Task: estimate the DFT-r2SCAN result for Sr₅Cr₄O₉ (strontium chromium oxide) (Cmmm).
Answer: calculated direct gap Eg^dir 0.81 eV

Task: estimate the r²SCAN+rVV10 result for HgRe2O8 (P-3).
Answer: formation energy from the elements -1.5 eV per atom